Calculated properties

Crystal; Symmetry; Functional; Result
RbGdCl4; P-1; r²SCAN+rVV10 shifted to the HSE06 gap; "refractive index at 589 nm (at 28° from b) 1.70; refractive index at 589 nm (at 38° from a) 1.72; refractive index at 589 nm (nearly perpendicular to the ab plane) 1.74"
C10H10O7; P-1; r²SCAN+rVV10 shifted to the HSE06 gap; "refractive index at 589 nm (at 39° from a) 1.47; refractive index at 589 nm (at 25° from b) 1.87; refractive index at 589 nm (at 51° from a) 1.88"
AgNd4LiO8; Cmmm; r²SCAN shifted to the HSE06 gap; "refractive index at 589 nm (along a) 2.34; refractive index at 589 nm (along b) 2.00; refractive index at 589 nm (along c) 2.34"
Ca3ZnON2; P4/mmm; r²SCAN shifted to the HSE06 gap; "refractive index at 589 nm (across c) 2.22; refractive index at 589 nm (along c) 2.77"
CrSn2F6; P-1; r²SCAN+U+rVV10 shifted to the HSE06 gap; "refractive index at 589 nm (at 36° from a) 1.78; refractive index at 589 nm (at 44° from c) 1.79; refractive index at 589 nm (at 31° from b) 1.94"
NbTiBiO6; P1; r²SCAN shifted to the HSE06 gap+SOC; "refractive index at 589 nm (at 49° from c) 2.36; refractive index at 589 nm (at 47° from c) 2.38; refractive index at 589 nm (at 39° from a) 2.45"
KDyMo2O8; Pbcn; r²SCAN shifted to the HSE06 gap; "refractive index at 589 nm (along a) 2.00; refractive index at 589 nm (along b) 2.00; refractive index at 589 nm (along c) 1.98"
Tb2OSeF2; P63/m; r²SCAN shifted to the HSE06 gap; "refractive index at 589 nm (across c) 2.15; refractive index at 589 nm (along c) 2.27"